First-principles data

With MACE-MPA-0 (machine-learned potential), we obtain for CoPt3Ge2Si2 in No. 6 a softest optical mode frequency at q = 0 (negative if unstable) of 51.25 cm-1.